Calculated properties

Compound; Symmetry; Case; Functional; Remark; Highest zone-center phonon frequency [cm⁻¹]
LiCoF₄; P2₁/c, monoclinic; -; MACE-MPA-0 (machine-learned potential); "not the ground state; without LO-TO splitting"; 518
MgPbZnS3; P3m1; -; PET-MAD-S 1.6 (machine-learned potential); without LO-TO splitting; 314
rock-salt HfB; Fm-3m; -; r2SCAN meta-GGA; without LO-TO splitting; 455
CaPb₂TeO₆; Fm-3m, cubic; -; DFT (PBE); without LO-TO splitting; 749
SnZrO3; P4mm; -; MACE-MPA-0 (machine-learned potential); without LO-TO splitting; 575
BiTeCl; P63mc; +1.6% biaxial strain in the (0001) plane; PBE+D3(BJ); without LO-TO splitting; 188
ordered Sn₀.₁₂₅Ge₀.₁₂₅Si₀.₇₅; R3m, rhombohedral; under biaxial strain of +3.6% in the (0001) plane; GFN1-xTB (tight binding); without LO-TO splitting; 433
PbSb; Fm-3m, cubic; at the lattice parameters of PbBi; PET-OMat-S (machine-learned potential); without LO-TO splitting; 48
CdAl₂Te₄; Fd-3m, cubic; -; MACE-MPA-0+D3(BJ) (machine-learned potential); without LO-TO splitting; 304
RhPb; P6₃/mmc, hexagonal; at the lattice parameters of RhSn; DFT (PBEsol); without LO-TO splitting; 199
Ga₃P₂As; P3m1, trigonal; uniaxial strain ∥ [0001]: +1.5%; GFN1-xTB (tight binding); without LO-TO splitting; 317
Hf2CSi; Pmmn; -; MACE-MPA-0 (machine-learned potential); without LO-TO splitting; 567